| Crystal | Space group | Case | Functional | Remark | Result |
|---|---|---|---|---|---|
| InGaZnO4 | P2/m | Mg(Zn)–V(In) pair, an ordered alloy | HSE | Mg_Zn–v_In(-2) can rearrange into a lower defect; Mg_Zn–v_In(-3) can rearrange into a lower defect; Mg_Zn–v_In can rearrange into a lower defect | transition level above valence band (-2/-3) 1.52 eV; transition level below conduction band (-2/-3) 1.46 eV |
| BaAg2SnSeS3 | P1 | N on Se's site, in the growth that favours it most | r²SCAN+rVV10 with HSE06 band edges | - | formation energy with Fermi level in mid gap 3.02 eV |